Computed values

Task: estimate the r2SCAN+rVV10 result for Hg4ZnSe5 (R3m).
Answer: formation energy from the elements -0.33 eV per atom

Task: estimate the G0W0@r2SCAN (with r2SCAN's spin-orbit coupling added) result for Mg4HgS5 (Cmc21).
Answer: calculated spin-orbit-corrected G0W0 minimum direct gap 3.95 eV and calculated G₀W₀+SOC gap difference Eg(direct) − Eg(fundamental) 0.01 eV

Q: What does r2SCAN+rVV10 give for a boron interstitial defect in Cd5TeSe4 (P3m1, #156) (remark: may include the filling of a band, for that concentration alone)?
A: The binding energy of a single interstitial B atom is -3.70 eV.

Q: What does DFT (r2SCAN) give for the (112) surface of TiPdSi (Pnma)?
A: The work function is 4.53 eV.

Q: What does DFT (r2SCAN) give for the (112) face of Ca-Mg-Zn compound CaMg6Zn2 (P4/mmm, #123)?
A: The adsorption energy of intact N2 (r²SCAN) is -0.25 eV.

Task: estimate the DFT (r2SCAN) result for spinel Co2CuSe4 (Fd-3m, #227).
Answer: formation energy from the elements -0.36 eV per atom

Q: What does DFT (r2SCAN) give for the lithium protactinium niobium selenide Li12Pa3NbSe16 (C2, #5)?
A: The cell volume per atom is 21.6 Å3/atom.

Q: What does r2SCAN+rVV10 give for a silver interstitial defect in Cd4SeS3 (Pmn2_1, #31) (remark: may include the filling of a band)?
A: The binding energy of a single interstitial Ag atom is -1.89 eV.

Task: estimate the DFT (r2SCAN) result for the strontium bismuth oxide SrBi2O6 (P-31m, #162).
Answer: bulk modulus B0 83 GPa

Q: What does r2SCAN+rVV10 give for the Ca-Ni-In compound Ca3Ni8In4 (P6_3mc, #186)?
A: The bulk modulus B0 is 95 GPa.

Task: estimate the DFT (r2SCAN) result for a boron interstitial defect in Hf4CN (I4_1md, #109).
Answer: binding energy of a single interstitial B atom 0.27 eV, relaxation volume of one B interstitial 3.4 Å3 and change in total cell magnetisation on addition of one boron atom 0.00 Bohr magnetons

Q: What does DFT (r2SCAN) give for Ag2ZnC2O6 (R-3, #148)?
A: The density ρ is 5.46 g/cm3, the signed distance to the hull of all other phases (positive above) is 35 meV per atom and the cohesion energy is 4.73 eV per atom.